Calculated properties

compound; space group; theory; density of states within about 0.2 eV of the Fermi level [states/eV per atom]; shear modulus (Hill average) [GPa]; Young's modulus (Hill average) [GPa]; elastic constant C11 [GPa]; elastic constant C12 [GPa]; elastic constant C13 [GPa]
Ti2VW3; P4/mmm; PBEsol; 1.379; 49.28; 137.5; 301.6; 186.2; 173.6